Task: estimate the r2SCAN+rVV10 result for the reaction HfCp2Me2 → C12H15Hf* + H* (by C-H scission; HfCp2Me2 = bis(cyclopentadienyl)dimethylhafnium) at a full inhibitor layer of butanal (bound by butanal → C4H7O* + ½ H2; 3.8 per nm²) on pristine Ru(0001) (lateral cell area: 1.57 nm²) (remark: the inhibitors move aside, over an unknown barrier).
Answer: Bader charge of the reacting Ru atom at the transition state 0.10 e, Bader charge of the reacting C atom at the transition state -0.24 e and Bader charge of the reacting H atom at the transition state -0.01 e